monoclinic HfO₂ (space group P2₁/c, no. 14), S-H pair (S_O–Hᵢ), charge 0, spin 1/2, on the O site with 3 Hf at a mean 2.08 Å, about C1 symmetry, nucleus: S with 1 H at 1.84 Å and 3 Hf at 2.39 to 2.57 Å, part of the defect, 1.84 Å from the atom with the most spin
functional: PBEsol on HSE06 geometries
remark: this charge is never the stable one; the isotropic part lacks core polarization
isotropic ³³S hyperfine coupling a: 17.8 MHz
axial ³³S hyperfine coupling b (A∥ = a + 2b): 29.7 MHz

monoclinic Ga₂O₃, Mg-S pair (Mg_Ga–S_O), charge 0, spin 1/2, on the O site with 3 Ga at a mean 1.91 Å and the Ga site with 6 O at a mean 2.00 Å, about C1 symmetry, nucleus: S with 2 Ga at 2.21 to 2.33 Å, 1 O at 2.49 Å and 1 Mg at 2.55 Å, part of the defect and with the most spin
functional: HSE06
remark: this charge is never the stable one; the isotropic part lacks core polarization
isotropic ³³S hyperfine coupling a: 58.9 MHz
axial ³³S hyperfine coupling b (A∥ = a + 2b): 62.7 MHz

diamond-cubic Ge, Al-S pair (Al_Ge–S_Ge), at the measured lattice, charge 0, spin 1/2, about C3v symmetry, nucleus: S with 1 Al at 2.41 Å and 3 Ge at 2.51 to 2.52 Å, part of the defect, 2.51 Å from the atom with the most spin
functional: DD-PBE0 on HSE06 geometries
remark: the cell is far too small for this state; sensitive to the k-mesh; the isotropic part lacks core polarization
isotropic ³³S hyperfine coupling a: 204 MHz
axial ³³S hyperfine coupling b (A∥ = a + 2b): 3.15 MHz

alpha-quartz SiO2 (space group P3221), S on O's site next to Sn on Si's site, charge +1, spin 1/2, about C1 symmetry, nucleus: S with 1 Si at 2.17 Å and 1 Sn at 2.45 Å, part of the defect and with the most spin
functional: r2SCAN on HSE06 geometries
remark: the isotropic part lacks core polarization
isotropic ³³S hyperfine coupling a: 50.6 MHz
axial ³³S hyperfine coupling b (A∥ = a + 2b): 78.2 MHz

α-GaN, S-vacancy pair (S_N–V_Ga), charge 0, spin 1, about C1 symmetry, nucleus: S with 3 Ga at 2.25 to 2.29 Å, part of the defect, 3.07 Å from the atom with the most spin
functional: DD-PBE0 on HSE06 geometries
remark: the isotropic part lacks core polarization
isotropic ³³S hyperfine coupling a: 16.7 MHz
axial ³³S hyperfine coupling b (A∥ = a + 2b): 2.34 MHz

wurtzite AlN (space group P6₃mc, no. 186), Ge-S pair (Ge_Al–S_N), charge -1, spin 1/2, about Cs symmetry, nucleus: S with 3 Al at 2.18 to 2.20 Å and 1 Ge at 2.52 Å, part of the defect, 2.52 Å from the atom with the most spin
functional: PBEsol on HSE06 geometries
remark: the isotropic part lacks core polarization
isotropic ³³S hyperfine coupling a: 75.3 MHz
axial ³³S hyperfine coupling b (A∥ = a + 2b): 5.90 MHz